DFT-LDA predicts that a (101)-oriented slab of Al4Pt4Ba (slab thickness of about 8 Å, surface indexed in the ordered cell) (remark: doubtful) has a N(E) within ~0.2 eV of EF of 0.408 states/eV per atom. HSEsol predicts that a (110) slab of RuO2 (P4_2/mnm) (12.6 Å thick) has a N(E) within ~0.2 eV of EF of 0.413 states/eV per atom. r2SCAN+D3(BJ) predicts that a (110) slab of Mo4WTa5 (P4/mmm) (9.0 Å thick) (remark: doubtful) has a N(E) within ~0.2 eV of EF of 0.678 states/eV per atom. r2SCAN meta-GGA predicts that Ga3NbTi4 (I4/mmm) has a N(E) within ~0.2 eV of EF of 0.440 states/eV per atom. r2SCAN+SOC gives CuSr2Si (R3m) a N(E) within ~0.2 eV of EF of 0.631 states/eV per atom and an average vF of 3.649 10⁵ m/s. DFT-LDA gives a (10-10) slab of SnTiZr (P-62m) (19.3 Å thick) a N(E) within ~0.2 eV of EF of 0.940 states/eV per atom. r2SCAN+SOC gives ZrIr2Zn (Fm-3m) a N(E) within ~0.2 eV of EF of 0.102 states/eV per atom. HSEsol gives the (0001) surface of Au2CuZn4 (R-3m) (13.6 Å film) a N(E) within ~0.2 eV of EF of 0.218 states/eV per atom. r2SCAN+D3(BJ)-ATM predicts that Sn2TaS4Se2 (C2/m) has a N(E) within ~0.2 eV of EF of 0.197 states/eV per atom. r2SCAN meta-GGA predicts that a (110) slab of InRu3Nb2 (P4/mmm) (6.7 Å thick) has a N(E) within ~0.2 eV of EF of 0.641 states/eV per atom. r2SCAN meta-GGA gives a (11-20) slab of Bi2AuPt (R-3m) (4.0 Å thick) a N(E) within ~0.2 eV of EF of 0.394 states/eV per atom. DFT (PBEsol) predicts that the (110) surface of LiNi2Si (Fm-3m) (9.7 Å film) has a N(E) within ~0.2 eV of EF of 0.547 states/eV per atom. DFT (PBEsol) predicts that the (110) surface of CoPtCu (I4mm) (11.3 Å film) has a N(E) within ~0.2 eV of EF of 0.987 states/eV per atom, a spin polarization near EF of -63.25 % and a maximum atom-resolved spin moment of 1.951 μ_B. r2SCAN meta-GGA predicts that a (110) slab of GaLa3O (P4/mmm) (10.7 Å thick) has a N(E) within ~0.2 eV of EF of 0.871 states/eV per atom. HSE06 hybrid DFT predicts that a (100) film of Y2Pd2In (about 8 Å thick, with Pt for the outermost Pd) has a N(E) within ~0.2 eV of EF of 0.551 states/eV per atom. HISS predicts that a (001) slab of Sc3Se2S (Immm) (5.7 Å thick) has a N(E) within ~0.2 eV of EF of 0.372 states/eV per atom. r2SCAN meta-GGA predicts that the (010) surface of Zr4BTe4 (C2/m) (7.5 Å film) has a N(E) within ~0.2 eV of EF of 0.325 states/eV per atom. DFT (PBEsol) gives a (11-20) slab of In2Sc2S (R-3m) (7.0 Å thick) (remark: doubtful) a N(E) within ~0.2 eV of EF of 0.674 states/eV per atom. r2SCAN meta-GGA predicts that the (10-10) surface of CoNiAs (P-62m) (10.4 Å film) has a N(E) within ~0.2 eV of EF of 0.889 states/eV per atom. DFT-LDA gives a (11-20) slab of PtU (R-3m) (4.3 Å thick) a N(E) within ~0.2 eV of EF of 2.483 states/eV per atom, a spin polarization near EF of 39.77 % and a maximum atom-resolved spin moment of 1.729 μ_B. r2SCAN+D3(BJ) gives a sheet of Zr3TiTe8 (R-3m) (2 layers) (remark: doubtful) a N(E) within ~0.2 eV of EF of 0.203 states/eV per atom. HISS gives a (10-10) slab of Ga3ZnY3Ge2 (P-62m) (18.3 Å thick) a N(E) within ~0.2 eV of EF of 0.263 states/eV per atom. r2SCAN+SOC predicts that a (10-10) slab of AuPtRh2Mg4 (R-3m) (6.4 Å thick) has a N(E) within ~0.2 eV of EF of 0.406 states/eV per atom. N12 predicts that a (010) slab of Cu2AgLa8 (C2/m) (7.7 Å thick) has a N(E) within ~0.2 eV of EF of 1.671 states/eV per atom. r2SCAN meta-GGA gives a (100) slab of SnSi4C (Imm2) (5.4 Å thick) a N(E) within ~0.2 eV of EF of 0.328 states/eV per atom. DFT (PBEsol) predicts that a (110) slab of ZnMn2Zr3 (P4/mmm) (6.8 Å thick) has a N(E) within ~0.2 eV of EF of 1.100 states/eV per atom, a spin polarization near EF of -39.20 % and a maximum atom-resolved spin moment of 2.178 μ_B. r2SCAN meta-GGA gives a (110) slab of Ga4PtIr3 (P4/mmm) (6.2 Å thick) a N(E) within ~0.2 eV of EF of 0.637 states/eV per atom. DFT-LDA gives a (11-20) slab of La3GeS2 (P-3m1) (8.5 Å thick) a N(E) within ~0.2 eV of EF of 0.526 states/eV per atom. DFT-LDA gives a (110) slab of Bi4Y5Se (I4/m) (13.7 Å thick) a N(E) within ~0.2 eV of EF of 0.268 states/eV per atom. HSEsol+SOC gives a (100) slab of AuRh2La2 (P4/mbm) (3.7 Å thick) a N(E) within ~0.2 eV of EF of 0.539 states/eV per atom. DFT-LDA gives a (110) slab of Ga6NiLa2 (Fm-3m) (12.5 Å thick) a N(E) within ~0.2 eV of EF of 0.499 states/eV per atom. DFT (PBEsol) predicts that a (110) slab of ScMg4Ca3 (P4/mmm) (13.4 Å thick) has a N(E) within ~0.2 eV of EF of 1.052 states/eV per atom.